At the HSE06 level, CdInGaTe4 (space group I-4) shows a calculated electronic band gap of 1.86 eV. According to HSEsol, Cs2Pd2Se5 (space group Fmmm) has a calculated smallest direct gap of 1.10 eV and a mass per unit volume of 5.62 g/cm3. According to HSE06, Y(CO₃)(OH)·H₂O (space group Cmc2₁) has a calculated electronic band gap of 7.02 eV. At the r2SCAN+U level, Cs2CoO3 (space group Cmcm) shows a highest magnetic moment on any atom of 2.84 Bohr magnetons, a μ_0M_s of 0.00 T and an energy change from FM to the most stable non-FM ordering of -295.7 meV per magnetic atom. According to r2SCAN, thorium nickel beryllium silicide (ThNi₈BeSi₄) (space group I4/mcm) has a formation energy from the elements of -0.65 eV/atom. According to DD-r2SCANH with spin-orbit coupling, PdK₂Br₃F₃ (space group R3m) has a calculated electronic band gap of 3.58 eV. At the HSE06 level, CaInAlP2 (space group P63mc) shows a calculated smallest direct gap of 1.95 eV. At the r2SCANh level, CsAs₃O₄Cl₂ (space group P1) shows a calculated electronic band gap of 4.94 eV. At the r2SCAN+rVV10 level, vanadium(III) oxyfluoride (VOF) (space group Pmmn) shows a formation energy from the elements of -2.92 eV/atom. At the r2SCAN level, copper iron chromium selenide (CuFeCr₄Se₈) (space group F4̄3m) shows a total magnetic moment per atom of 0.50 Bohr magnetons per atom. At the HSE06 level, Hg₃ICl (space group I4mm) shows a calculated smallest direct gap of 2.24 eV. According to r2SCAN+rVV10, magnesium palladium fluoride (MgPdF₆) (space group P2₁/c) has a total magnetic moment per atom of 0.00 Bohr magnetons per atom.